r2SCAN predicts that Sr2Pd3PtGe4 (P-4m2, #115) has an E_f of -0.74 eV per atom.
r²SCAN+rVV10 predicts that Y8Sb3PTe4 (R-3m, #166) has an E_f of -1.58 eV per atom.
r²SCAN+rVV10 gives C5H6Cl3GeN (P2_1/c, #14) an E_f of -0.34 eV per atom.
r2SCAN predicts that SmCoSi (P4/nmm, #129) has an E_f of -0.69 eV per atom.
r2SCAN gives W3RhB3 (Cmcm) an E_f of -0.36 eV per atom.
r²SCAN+U+rVV10 predicts that NaCuNpBr6 (P-31c, #163) has an E_f of -1.40 eV per atom.
r2SCAN gives Y2Ni4Ga3 (Cmce) an E_f of -0.55 eV per atom.
r²SCAN+rVV10 gives Cs4Br3Cl (Cmmm) an E_f of -2.09 eV per atom.
r2SCAN predicts that CoCu (P3m1) has an E_f of 0.04 eV per atom.
r2SCAN gives Mg2MnSc3S8 (C2/m) an E_f of -1.80 eV per atom.
r²SCAN+rVV10 gives C8H6ClN3O2S4 (P-1, #2) an E_f of -0.05 eV per atom.
r²SCAN+rVV10 gives Cs3Ag2ScCl8 (P-3m1) an E_f of -1.91 eV per atom.